* a-S₄₉Sb₂₆Ge₂₀Se₅: r²SCAN with HSE06's shift (remark: a learned potential made the glass) refractive index at 1550 nm 2.887
* a-Ge₂₀Sb₄₀Se₃₀Sn₁₀: r²SCAN with HSE06's shift (remark: a learned potential made the glass) refractive index at 1550 nm 5.114